DFT results

formula	system	method	remark	result
amorphous In-Ga oxide (In:Ga = 2:1)	O atom (of a hydroxyl; neighbours In at 2.26 Å (which has 6 O), In at 2.32 Å (6 O); H at 0.973 Å; 0.97 Å from the defect) at interstitial H (charge +1; as a hydroxyl; nearest metals In at 2.5 Å, Ga at 2.6 Å, In at 2.6 Å, Ga at 2.8 Å and In at 2.8 Å), 1 eV broadening, energy scale calibrated to ZnO's measured peak	LAK with a full core hole on r2SCAN geometries	such values missed their lab check; a learned potential made the glass	O K-edge absorption onset at a cross section of 0.25 Mb 533.12 eV; E_centroid (O K-edge XAS, 528–548 eV) 538.83 eV; energy of the 1st of 2 peaks in the oxygen K-edge X-ray absorption spectrum 535.9 eV; O K-edge absorption peak energy (2nd of 2 peaks) 539.6 eV
Ga2O3 in the amorphous phase	O atom (neighbours Ga at 1.83 Å (which has 4 O), Ga at 1.89 Å (5 O), Ga at 2.14 Å (5 O); 1.59 Å from the defect) at an O vacancy (charge +2; the missing O was bonded to 3 Ga; nearest metals Ga at 1.4 Å, Ga at 2.0 Å, Ga at 2.3 Å, Ga at 2.7 Å and Ga at 3.3 Å), 1 eV smearing, energy calibration from the experimental ZnO peak position	LAK with a full core hole on r2SCAN geometries	such values missed their lab check; a learned potential made the glass	O K-edge absorption onset at a cross section of 0.25 Mb 531.99 eV; E_centroid (O K-edge XAS, 528–548 eV) 538.89 eV; energy of the 1st of 4 peaks in the oxygen K-edge X-ray absorption spectrum 533.4 eV; O K-edge absorption peak energy (2nd of 4 peaks) 536.4 eV; position of the 3rd of 4 oxygen K-edge X-ray absorption peaks 539.1 eV; oxygen K-edge absorption peak energy (4th of 4 peaks) 541.3 eV
amorphous indium gallium zinc oxide with an atomic ratio of In:Ga:Zn = 3:2:1	O atom (neighbours Ga at 1.91 Å (which has 5 O), In at 2.12 Å (6 O), In at 2.22 Å (6 O), In at 2.45 Å (6 O)), melt-quench model no. 7, without defects, 1 eV smearing, energy calibration from the experimental ZnO peak position	r2SCAN with half a core hole	such values missed their lab check; a learned potential made the glass	O K-edge absorption onset at a cross section of 0.25 Mb 531.33 eV; E_centroid (O K-edge XAS, 528–548 eV) 538.96 eV; energy of the 1st of 4 peaks in the oxygen K-edge X-ray absorption spectrum 533.0 eV; O K-edge absorption peak energy (2nd of 4 peaks) 536.0 eV; position of the 3rd of 4 oxygen K-edge X-ray absorption peaks 537.5 eV; oxygen K-edge absorption peak energy (4th of 4 peaks) 539.3 eV
a-In-Ga-O (cation ratio In:Ga = 1:5)	O atom (neighbours Ga at 1.85 Å (which has 4 O), Ga at 1.85 Å (4 O), Ga at 1.97 Å (5 O); 2.5 Å from the defect) at an O vacancy (charge 0; the missing O was bonded to 3 Ga; nearest metals Ga at 1.5 Å, Ga at 2.0 Å, Ga at 2.1 Å, In at 3.5 Å and Ga at 3.7 Å), 1 eV smearing, energy calibration from the experimental ZnO peak position	r2SCAN with half a core hole	such values missed their lab check; a learned potential made the glass	O K-edge absorption onset at a cross section of 0.25 Mb 532.46 eV; E_centroid (O K-edge XAS, 528–548 eV) 539.40 eV; energy of the 1st of 3 peaks in the oxygen K-edge X-ray absorption spectrum 534.8 eV; O K-edge absorption peak energy (2nd of 3 peaks) 537.0 eV; position of the 3rd of 3 oxygen K-edge X-ray absorption peaks 541.0 eV
amorphous indium gallium zinc oxide with an atomic ratio of In:Ga:Zn = 1:3:2	mean spectrum of 8 random O atoms, melt-quench model no. 6, without defects, 1 eV smearing, energy calibration from the experimental ZnO peak position	r2SCAN with a full core hole	such values missed their lab check; a learned potential made the glass	O K-edge absorption onset at a cross section of 0.25 Mb 532.41 eV; E_centroid (O K-edge XAS, 528–548 eV) 538.76 eV; X-ray energy at which the O K-edge absorption has its only peak 534.7 eV
amorphous Ga-Zn oxide (Ga:Zn = 1:1)	O atom (neighbours Ga at 1.83 Å (which has 4 O), Ga at 1.83 Å (4 O), Zn at 1.95 Å (4 O)), defect-free, quenched sample 5, 1 eV broadening, energy scale calibrated to ZnO's measured peak	r2SCAN with a full core hole	such values missed their lab check; a learned potential made the glass	O K-edge absorption onset at a cross section of 0.25 Mb 532.91 eV; E_centroid (O K-edge XAS, 528–548 eV) 538.70 eV; energy of the 1st of 2 peaks in the oxygen K-edge X-ray absorption spectrum 537.1 eV; O K-edge absorption peak energy (2nd of 2 peaks) 544.7 eV
a-In-Ga-O (cation ratio In:Ga = 3:1)	O atom (neighbours Ga at 1.91 Å (which has 4 O), In at 2.21 Å (6 O), In at 2.21 Å (5 O), In at 2.25 Å (5 O)), melt-quench model no. 8, without defects, 1 eV smearing, energy calibration from the experimental ZnO peak position	LAK with a full core hole on r2SCAN geometries	such values missed their lab check; a learned potential made the glass	O K-edge absorption onset at a cross section of 0.25 Mb 531.86 eV; E_centroid (O K-edge XAS, 528–548 eV) 538.49 eV; energy of the 1st of 2 peaks in the oxygen K-edge X-ray absorption spectrum 534.6 eV; O K-edge absorption peak energy (2nd of 2 peaks) 538.7 eV
amorphous In-Ga-Zn oxide (In:Ga:Zn = 1:4:1)	O atom (neighbours Ga at 1.85 Å (which has 5 O), Ga at 1.87 Å (4 O), In at 2.27 Å (6 O)), defect-free, quenched sample 3, 1 eV broadening, energy scale calibrated to ZnO's measured peak	LAK with a full core hole on r2SCAN geometries	such values missed their lab check; a learned potential made the glass	O K-edge absorption onset at a cross section of 0.25 Mb 531.99 eV; E_centroid (O K-edge XAS, 528–548 eV) 538.61 eV; energy of the 1st of 3 peaks in the oxygen K-edge X-ray absorption spectrum 533.6 eV; O K-edge absorption peak energy (2nd of 3 peaks) 538.3 eV; position of the 3rd of 3 oxygen K-edge X-ray absorption peaks 544.0 eV
amorphous InGaZnO4 (cooled at 270 K/ps)	random O atom, defect-free	r2SCAN with a full core hole	such values missed their lab check; a learned potential made the glass	mean O K-edge absorption onset over the 7 sites bonded to 1 In, 1 Ga and 2 Zn (cross-section threshold 0.25 Mb, 1 eV broadening, calibrated to the measured ZnO peak) 532.28 eV; O K-edge absorption onset averaged over the 5 sites bonded to 1 In and 3 Zn (0.25 Mb threshold, 1 eV broadening, calibrated to the measured ZnO peak) 531.85 eV; O K-edge NEXAFS centroid position (528 to 548 eV, broadened by 1 eV, energy axis calibrated on the experimental ZnO peak, mean of 64 absorbing sites) 538.49 eV; O K-edge absorption centroid (528–548 eV, 1 eV broadening, calibrated to the measured ZnO peak, minimum over 64 sites) 537.90 eV; centroid energy E_c of the O K-edge X-ray absorption spectrum (integration window 528–548 eV, 1 eV broadening, measured ZnO peak as energy calibrant, largest value for 64 sites) 538.96 eV
a-In-Ga-O (cation ratio In:Ga = 1:2)	O atom (of those within 4 Å) whose 1s level changes most at an O vacancy (charge +2)	LAK with a full core hole on r2SCAN geometries	such values missed their lab check; a learned potential made the glass; some sites include a lasting rearrangement of the glass	photon energy at which the O K-edge absorption cross-section rises to 0.25 Mb (mean of 37 sites, 1 eV broadening, calibrated on the experimental ZnO peak) 532.18 eV; lowest site-resolved O K-edge NEXAFS onset (37 sites, threshold of 0.25 Mb, spectra broadened by 1 eV and calibrated to the experimental peak of ZnO) 530.35 eV; O K-edge onset (σ = 0.25 Mb, 1 eV broadening, calibrated to expt. ZnO peak, max. of 37 sites) 533.20 eV; standard deviation (1σ) of the O K-edge absorption onset over 37 sites 0.63 eV; mean O K-edge NEXAFS onset of the 8 sites having 3 Ga as bonded neighbours (threshold of 0.25 Mb, spectra broadened by 1 eV and calibrated to the experimental peak of ZnO) 532.77 eV; O K-edge absorption onset averaged over the 5 sites bonded to 2 In and 1 Ga (0.25 Mb threshold, 1 eV broadening, calibrated to the measured ZnO peak) 531.13 eV
amorphous indium gallium zinc oxide with an atomic ratio of In:Ga:Zn = 2:1:2	O atom (of a hydroxyl; neighbours Zn at 2.07 Å (which has 4 O), In at 2.27 Å (6 O), In at 2.37 Å (6 O); H at 0.970 Å; 0.97 Å from the defect) at interstitial H (charge +1; as a hydroxyl; nearest metals Zn at 2.4 Å, In at 2.7 Å, In at 2.7 Å, In at 2.8 Å and Zn at 2.9 Å), 1 eV smearing, energy calibration from the experimental ZnO peak position	LAK with a full core hole on r2SCAN geometries	such values missed their lab check; a learned potential made the glass	O K-edge absorption onset at a cross section of 0.25 Mb 533.54 eV; E_centroid (O K-edge XAS, 528–548 eV) 538.77 eV; energy of the 1st of 2 peaks in the oxygen K-edge X-ray absorption spectrum 535.2 eV; O K-edge absorption peak energy (2nd of 2 peaks) 539.6 eV
a-Ga-Zn-O (cation ratio Ga:Zn = 1:5)	O atom (neighbours Zn at 1.93 Å (which has 4 O), Zn at 1.96 Å (4 O), Zn at 2.06 Å (5 O), Zn at 2.07 Å (5 O)), melt-quench model no. 2, without defects, 1 eV smearing, energy calibration from the experimental ZnO peak position	r2SCAN with half a core hole	such values missed their lab check; a learned potential made the glass	O K-edge absorption onset at a cross section of 0.25 Mb 531.45 eV; E_centroid (O K-edge XAS, 528–548 eV) 539.04 eV; energy of the 1st of 3 peaks in the oxygen K-edge X-ray absorption spectrum 533.5 eV; O K-edge absorption peak energy (2nd of 3 peaks) 537.6 eV; position of the 3rd of 3 oxygen K-edge X-ray absorption peaks 543.1 eV
amorphous In-Zn oxide (In:Zn = 1:2)	O atom (neighbours Zn at 1.95 Å (which has 4 O), In at 2.09 Å (6 O), Zn at 2.18 Å (5 O), In at 2.19 Å (5 O)), defect-free, quenched sample 4, 1 eV broadening, energy scale calibrated to ZnO's measured peak	r2SCAN with a full core hole	such values missed their lab check; a learned potential made the glass	O K-edge absorption onset at a cross section of 0.25 Mb 531.51 eV; E_centroid (O K-edge XAS, 528–548 eV) 538.54 eV; energy of the 1st of 2 peaks in the oxygen K-edge X-ray absorption spectrum 533.5 eV; O K-edge absorption peak energy (2nd of 2 peaks) 536.2 eV
amorphous indium gallium zinc oxide with an atomic ratio of In:Ga:Zn = 2:1:3	O atom (neighbours Zn at 1.90 Å (which has 4 O), Ga at 1.92 Å (4 O), Zn at 1.96 Å (4 O), In at 2.27 Å (6 O); 2.8 Å from the defect) at an O vacancy (charge +2; the missing O was bonded to 2 In and 1 Zn; nearest metals Zn at 2.4 Å, Zn at 2.6 Å, In at 2.7 Å, In at 3.0 Å and In at 3.1 Å), 1 eV smearing, energy calibration from the experimental ZnO peak position	LAK with a full core hole on r2SCAN geometries	such values missed their lab check; a learned potential made the glass	O K-edge absorption onset at a cross section of 0.25 Mb 532.09 eV; E_centroid (O K-edge XAS, 528–548 eV) 538.67 eV; energy of the 1st of 3 peaks in the oxygen K-edge X-ray absorption spectrum 535.0 eV; O K-edge absorption peak energy (2nd of 3 peaks) 537.3 eV; position of the 3rd of 3 oxygen K-edge X-ray absorption peaks 545.7 eV
a-In-Zn-O (cation ratio In:Zn = 2:1)	O atom (of a hydroxyl; neighbours In at 2.22 Å (which has 6 O), In at 2.25 Å (6 O), In at 2.37 Å (6 O); H at 0.983 Å; 0.98 Å from the defect) at interstitial H (charge +1; as a hydroxyl; nearest metals In at 2.7 Å, In at 2.8 Å, Zn at 2.8 Å, In at 2.9 Å and In at 3.1 Å), 1 eV smearing, energy calibration from the experimental ZnO peak position	LAK with a full core hole on r2SCAN geometries	such values missed their lab check; a learned potential made the glass	O K-edge absorption onset at a cross section of 0.25 Mb 533.61 eV; E_centroid (O K-edge XAS, 528–548 eV) 539.16 eV; energy of the 1st of 2 peaks in the oxygen K-edge X-ray absorption spectrum 535.6 eV; O K-edge absorption peak energy (2nd of 2 peaks) 538.3 eV
amorphous indium gallium zinc oxide with an atomic ratio of In:Ga:Zn = 2:1:1	O atom (neighbours Zn at 1.89 Å (which has 4 O), Zn at 1.89 Å (4 O), In at 2.06 Å (5 O)), melt-quench model no. 7, without defects, 1 eV smearing, energy calibration from the experimental ZnO peak position	r2SCAN with half a core hole	such values missed their lab check; a learned potential made the glass	O K-edge absorption onset at a cross section of 0.25 Mb 531.46 eV; E_centroid (O K-edge XAS, 528–548 eV) 538.82 eV; energy of the 1st of 2 peaks in the oxygen K-edge X-ray absorption spectrum 537.0 eV; O K-edge absorption peak energy (2nd of 2 peaks) 539.9 eV
amorphous Ga-Zn oxide (Ga:Zn = 5:1)	O atom (neighbours Ga at 1.84 Å (which has 4 O), Ga at 1.93 Å (5 O), Zn at 1.97 Å (4 O)), defect-free, quenched sample 4, 1 eV broadening, energy scale calibrated to ZnO's measured peak	r2SCAN with half a core hole	such values missed their lab check; a learned potential made the glass	O K-edge absorption onset at a cross section of 0.25 Mb 532.72 eV; E_centroid (O K-edge XAS, 528–548 eV) 539.11 eV; energy of the 1st of 4 peaks in the oxygen K-edge X-ray absorption spectrum 536.0 eV; O K-edge absorption peak energy (2nd of 4 peaks) 538.5 eV; position of the 3rd of 4 oxygen K-edge X-ray absorption peaks 541.9 eV; oxygen K-edge absorption peak energy (4th of 4 peaks) 544.8 eV
amorphous Ga-Zn oxide (Ga:Zn = 1:2)	O atom (neighbours Ga at 1.83 Å (which has 4 O), Zn at 1.92 Å (4 O), Zn at 1.98 Å (5 O), Zn at 2.47 Å (5 O)), defect-free, quenched sample 4, 1 eV broadening, energy scale calibrated to ZnO's measured peak	LAK with a full core hole on r2SCAN geometries	such values missed their lab check; a learned potential made the glass	O K-edge absorption onset at a cross section of 0.25 Mb 532.36 eV; E_centroid (O K-edge XAS, 528–548 eV) 538.70 eV; energy of the 1st of 3 peaks in the oxygen K-edge X-ray absorption spectrum 535.3 eV; O K-edge absorption peak energy (2nd of 3 peaks) 537.4 eV; position of the 3rd of 3 oxygen K-edge X-ray absorption peaks 544.8 eV